tetragonal (P42/nmc) HfO2 with Y on 6.25% of the cation sites, Sc on 6.25% of the cation sites and compensating vacancies on 3.12% of the O sites, stress-free, one quasi-random Hf28Y2Sc2O62 cell | r2SCAN+rVV10 (remark: the tetragonal cell is distorted, and is tetragonal only on average) | average effective coordination number of O 3.5 | mean bond distance of O to its bonded neighbours 2.144 Å
tetragonal (P42/nmc) HfO2 with La on 6.25% of the cation sites, Ce on 3.12% of the cation sites and compensating vacancies on 1.56% of the O sites, stress-free, one quasi-random Hf29La2CeO63 cell | r2SCAN+rVV10 (remark: the tetragonal cell is distorted, and is tetragonal only on average) | average effective coordination number of O 3.4 | mean bond distance of O to its bonded neighbours 2.149 Å
Ca-doped t-Hf0.5Zr0.5O2 (P42/nmc) with 3.12% cation substitution, 1.56% charge-compensating and 1.56% uncompensated O vacancies per O site, zero external stress, random alloy modelled by one Zr16Hf15CaO62 SQS | r2SCAN+rVV10 | average effective coordination number of O 3.4 | mean bond distance of O to its bonded neighbours 2.147 Å
Hf0.25Zr0.75O2 + 6.25 at.% Ce (cation basis), orthorhombic Pbca, antipolar, zero external stress, random alloy modelled by one Zr23Hf7Ce2O64 SQS | r2SCAN+rVV10 | average effective coordination number of O 3.4 | mean bond distance of O to its bonded neighbours 2.152 Å
tetragonal (P42/nmc) HfO2 co-doped with Gd on 12.5% and Ge on 6.25% of the cation sites, with compensating vacancies on 3.12% of the O sites, zero external stress, random alloy modelled by one Hf26Gd4Ge2O62 SQS | r2SCAN+rVV10 (remark: the tetragonal cell is distorted, and is tetragonal only on average) | average effective coordination number of O 3.1 | mean bond distance of O to its bonded neighbours 2.110 Å
monoclinic (P21/c) Hf0.5Zr0.5O2 with Ce on 6.25% of the cation sites, stress-free, one quasi-random Hf15Zr15Ce2O64 cell | r2SCAN+rVV10 | average effective coordination number of O 3.4 | mean bond distance of O to its bonded neighbours 2.143 Å
monoclinic (P21/c) ZrO2 with Ga on 6.25% of the cation sites and Ta on 6.25% of the cation sites, stress-free, one quasi-random Zr28Ga2Ta2O64 cell | r2SCAN+rVV10 | average effective coordination number of O 3.3 | mean bond distance of O to its bonded neighbours 2.122 Å
monoclinic (P21/c) Hf0.5Zr0.5O2 with Ga on 6.25% of the cation sites and compensating vacancies on 1.56% of the O sites, clamped to the polar phase's (001) plane at -1% biaxial strain, in its own lowest orientation, one quasi-random Hf15Zr15Ga2O63 cell | r2SCAN+rVV10 | average effective coordination number of O 3.4 | mean bond distance of O to its bonded neighbours 2.113 Å
beryllium-doped Hf0.5Zr0.5O2 in the polar Pca2_1 phase, Be on 3.12% of cation sites with compensating V_O on 1.56% of O sites, (001) film, biaxial strain ε = -2%, one quasi-random cation arrangement in a Zr16Hf15BeO63 cell | r2SCAN+rVV10 | average effective coordination number of O 3.3 | mean bond distance of O to its bonded neighbours 2.091 Å
wurtzite Zn0.67Mg0.33O with La on 12.5% of the cation sites and compensating vacancies on 6.25% of the cation sites, stress-free, one quasi-random Zn23Mg16La6O48 cell | r2SCAN+rVV10 | average effective coordination number of O 3.6 | mean bond distance of O to its bonded neighbours 2.001 Å
polar orthorhombic Hf0.5Zr0.5O2 (space group 29) with a cation-site Ce fraction of 9.38%, zero external stress, random alloy modelled by one Zr15Hf14Ce3O64 SQS | r2SCAN+rVV10 | average effective coordination number of O 3.4 | mean bond distance of O to its bonded neighbours 2.150 Å
Fm3̄m Ga0.75Sc0.25N with oxygen on 12.5% of its anion sites and charge-compensating vacancies on 4.17% of its cation sites, zero external stress, random alloy modelled by one Ga34Sc12N42O6 SQS | r2SCAN+rVV10 | average effective coordination number of O 4.7 | mean bond distance of O to its bonded neighbours 2.124 Å
tetragonal (P42/nmc) Hf0.5Zr0.5O2 doped with 6.25 at.% Si (cation basis), lattice-matched to the polar phase's (001) plane under +2% biaxial strain, own minimum-energy orientation, cation disorder from a single Hf15Zr15Si2O64 SQS | r2SCAN+rVV10 (remark: the tetragonal cell is distorted, and is tetragonal only on average) | average effective coordination number of O 2.9 | mean bond distance of O to its bonded neighbours 2.071 Å
scandium-doped Hf0.5Zr0.5O2 in the polar Pca2_1 phase, Sc on 6.25% of cation sites with compensating V_O on 1.56% of O sites, lattice-matched to the polar phase's (111) plane under 0% biaxial strain, own minimum-energy orientation, cation disorder from a single Hf15Zr15Sc2O63 SQS | r2SCAN+rVV10 | average effective coordination number of O 3.4 | mean bond distance of O to its bonded neighbours 2.135 Å
manganese-doped Hf0.5Zr0.5O2 in the polar Pca2_1 phase, Mn on 9.38% of cation sites with compensating V_O on 4.69% of O sites, zero external stress, random alloy modelled by one Zr15Hf14Mn3O61 SQS | r2SCAN+rVV10 | average effective coordination number of O 3.4 | mean bond distance of O to its bonded neighbours 2.131 Å
Y-doped zinc-blende Zn0.67Mg0.33O (8.33% of cation sites) with 4.17% compensating cation vacancies, zero external stress, random alloy modelled by one Zn26Mg16Y4O48 SQS | r2SCAN+rVV10 | average effective coordination number of O 3.7 | mean bond distance of O to its bonded neighbours 1.979 Å